ferroelectric orthorhombic HfO₂, Mg(Hf)–F(O) pair, charge 0, spin 1/2, on the O site with 3 Hf at a mean 2.10 Å, about C1 symmetry, nucleus: O with 3 Hf at 2.05 to 2.14 Å, 2.76 Å from the atom with the most spin | DD-PBE0 on HSE06 geometries (remark: this charge is never the stable one; the electron may be partly the host's own) | isotropic ¹⁷O hyperfine coupling a: -5.29 MHz | axial ¹⁷O hyperfine coupling b (A∥ = a + 2b): -4.40 MHz | quadrupole coupling eQVzz/h of ¹⁷O: 2.30 MHz | net spin on the atom (in its Voronoi cell): 0.023 electrons
alpha-Al₂O₃ (space group R3̄c, rhombohedral), La(Al)–Hf(Al) pair, charge 0, spin 1/2, about C3 symmetry, nucleus: O with 3 Al at 1.84 to 1.98 Å and 1 Hf at 2.06 Å, 2.06 Å from the atom with the most spin, mean of 3 alike | PBEsol on HSE06 geometries | isotropic ¹⁷O hyperfine coupling a: 1.63 MHz | axial ¹⁷O hyperfine coupling b (A∥ = a + 2b): -2.48 MHz | quadrupole coupling eQVzz/h of ¹⁷O: 2.43 MHz | net spin on the atom (in its Voronoi cell): 0.032 electrons
monoclinic O₂Zr (space group P2₁/c, monoclinic), Ti(Zr)–Ge(Zr) pair, charge +1, spin 1/2, about C1 symmetry, nucleus: O with 1 Ti at 2.02 Å, 2 Zr at 2.23 to 2.35 Å and 1 O at 2.30 Å, with the most spin | PBEsol on HSE06 geometries (remark: a lower, rearranged state exists) | isotropic ¹⁷O hyperfine coupling a: -35.8 MHz | axial ¹⁷O hyperfine coupling b (A∥ = a + 2b): -86.4 MHz | quadrupole coupling eQVzz/h of ¹⁷O: -7.66 MHz | net spin on the atom (in its Voronoi cell): 0.569 electrons